- cubic strontium titanate, substitutional K impurity at the Sr site (K_Sr): r2SCAN meta-GGA (remark: the perfect host is probably unstable at 0 K; this charge state isn't settled) Bader charge of the K atom in charge state +1 0.83 e